Calculated properties

Compound	Symmetry	Case	Functional	Remark	Result	experiment
ZrIn3	I4/mmm	-	r2SCAN	-	computed VBM–CBM gap 0.00 eV	-
AlPd6Sn2	P-62m	-	r2SCAN	-	density of states within about 0.4 eV of the Fermi energy 0.309 states/eV per atom	-
As2Co2FeMn	Pmc21	-	r2SCAN	-	density of states within about 0.4 eV of the Fermi energy 0.530 states/eV per atom; degree of spin polarisation around E_F -1.28 %; max. atomic spin moment m_s 3.737 Bohr magnetons	-
Ge2MgSc2	P4/mbm	-	LDA	-	density of states within about 0.2 eV of the Fermi energy 0.340 states/eV per atom	-
Sr2Cu2SSeF2	P4mm	neutral F vacancy, 32-atom cell	r2SCAN	-	mean radial displacement of the defect's first coordination shell (positive outward) 0.023 Å; maximum displacement of a host atom from its unrelaxed position 0.025 Å	-
AlCaPt(010) surface	Pbcm	7.5 Å thick	rev-vdW-DF2	-	workfunction 3.49 eV	-
In2NiPd	Fm-3m	-	LDA	-	density of states within about 0.2 eV of the Fermi energy 0.399 states/eV per atom; average Fermi velocity 8.742 10⁵ m/s	-
cubic Zr2C	Fd-3m	(001) surface, 9.3 Å film	r2SCAN	-	average nearest-neighbor distance ⟨d_NN⟩ 2.266 Å; vertical distance between the film's topmost and bottommost nuclei 7.128 Å; shortest interatomic distance d_min 2.247 Å	-
CCr2	R-3m	-	r2SCAN	-	density of states within about 0.2 eV of the Fermi energy 0.797 states/eV per atom; average Fermi velocity 3.237 10⁵ m/s	-
Cu2Mg2Sn2Sr	R-3m	Mg-site Ag (Ag_Mg), site fraction 1/8	PET-OMat-S (machine-learned potential)	-	energy of substitution 0.18 eV	-
NbO5V	P4/nmm	neutral vacancy on the O sublattice (v_O) (next to 1 Nb), 28-atom supercell	PBEsol+DMFT	-	maximum PM-phase persistent d-shell moment 0.273 Bohr magnetons; maximum short-time (τ = 0) d-shell moment 1.498 Bohr magnetons	-
AlAs4S16Sc3	I-4	-	PBEsol	doubtful: the cell and its end members may not have kept one structure	ΔE_mix vs. I-4 ScAsS4 and I-4 AlAsS4 7.285 meV atom⁻¹	-
Ti2FePtSb2	I-42d	-	r2SCAN	-	formation enthalpy -0.70 eV/atom	-
Ac2BiLi4Rb2Sb3	Cm	-	HSE06	-	Hill-averaged shear modulus G_H 19.44 GPa; E_Hill 46.17 GPa; ΔE_mix vs. P-3m1 RbLi2AcBi2 and P-3m1 RbLi2AcSb2 0.699 meV atom⁻¹; Poisson's ratio from the Hill-averaged bulk and shear moduli 0.188; longitudinal wave speed c_L in a polycrystal 3.107 km/s; transverse sound velocity v_t of the polycrystalline aggregate 1.927 km/s	-
NaZn2AlSeS3	Cm	-	PBEsol	doubtful	harmonic average of the effective mass of holes over crystal directions 1.016 m_e	-
Sc5Te3	P-31m	Sc-site In (In_Sc) (5-fold site), site fraction 1/30	TM	-	density of states within about 0.4 eV of the Fermi energy 0.848 states/eV per atom	-
Co2NiTi3	C2/c	-	PBEsol	-	formation enthalpy -0.40 eV/atom	-
ordered In0.2Al0.8P	I-4m2	neutral vacancy on the P sublattice (V_P) (site 2 of 3), 50-atom cell, μ_i = μ_i(pure element)	HSE06	doubtful: it includes the strain energy of another functional's geometry	energy of formation 4.76 eV	-
Co6Cu2IrRu6	Cm	-	PBEsol	not the ground state	theoretical density 11.74 g/cm3; average nearest-neighbor distance ⟨d_NN⟩ 2.519 Å; a-axis length 4.483 Å; b-axis length 7.765 Å; unit-cell parameter c 10.50 Å; β (conventional cell) 98.16 deg	-
Zr3Pt2PdZn3	P31m	Hg substituting for Zn, 1 in 9	r2SCAN	-	energy of substitution 0.48 eV	-
Fe2CoPd9	P4/mmm	Zn substituting for Co, 1 in 4	PBEsol	-	density of states within about 0.4 eV of the Fermi energy 1.074 states/eV per atom; degree of spin polarisation around E_F -48.17 %; net spin magnetisation per cell 42.87 Bohr magnetons; max. atomic spin moment m_s 3.286 Bohr magnetons	-
SiC	P42/mnm	-	N12	-	Debye temperature from elastic wave velocities 1044 K	SiC (3C, F-43m): Debye temperature = 1200 K
AgIrScZr(110) surface	F-43m	9.3 Å thick	r2SCAN	-	density of states within about 0.2 eV of the Fermi energy 0.768 states/eV per atom	-
BaCu2Si	R-3m	neutral antisite Si on the Cu sublattice (Si_Cu), 32-atom cell, μ_i = μ_i(pure element)	PET-OMAD-S (machine-learned potential)	-	energy of formation -0.04 eV	-